DFT results

a Si dangling bond (backed by three Si) with As in place of the Si near the interface of SiO2 on Si0.75Ge0.25(001) strained to Si (0.8 Å from interface 2 on the Si0.75Ge0.25 side) was studied in hybrid DFT (HSE06) (remark: one site in one model; not checked against measurements), where its passivation reaction energy (negative if exothermic) exchanging atoms with grey As and Si (Fermi level at mid-gap of Si0.75Ge0.25) equals -1.37 eV.
Within hybrid DFT (HSE06), a Si dangling bond (backed by one Ge, one O and one Si) with As in place of the Si near the interface of HfO2/SiO2 on Si0.75Ge0.25(001) strained to Si (0.6 Å into the Si0.75Ge0.25 from interface 1, the upper (001) face of Si0.75Ge0.25 against SiO2) (remark: one site in one model; not checked against measurements) is found to have a passivation reaction energy (negative if exothermic) exchanging atoms with grey As and Si (Fermi level at mid-gap of Si0.75Ge0.25) of -0.03 eV.